monoclinic Bi2IBr (C2/m, monoclinic) | MACE-MPA-0+D3(BJ) (machine-learned potential) (remark: doubtful: the cell and its end members may not have kept one structure) | E_mix (ref. BiI and BiBr, both C2/m) -0.036 meV/atom